According to r2SCAN meta-GGA, the (11-20) surface of InSn3 [P-6m2] (8.2 Å film) has a DOS near E$_F$ (about ±0.2 eV) of 0.438 states/eV per atom.